First-principles data

Q: What does HSE06-D3(BJ)//r²SCAN+rVV10 with a ωB97M-V cluster correction give for the reaction O-BBr2* + H2O → O-BBr(OH)* + HBr (co-reactant's ligand exchange; following O-H* + BBr3 → O-BBr2* + HBr; the grafted B is bonded to one O of the surface) on α-cristobalite SiO2(101) with 4.9 single silanols per nm² (1.63 nm² cell) (remark: r2SCAN+rVV10 missed its lab check on barriers)?
A: The activation barrier (from the adsorbed state) is 0.61 eV, the transition-state energy (relative to the separated reactants) is -0.53 eV, the reverse barrier (from the adsorbed products) is 0.41 eV and the overall barrier (largest rise from any state to a later one, desorption included) is 0.61 eV.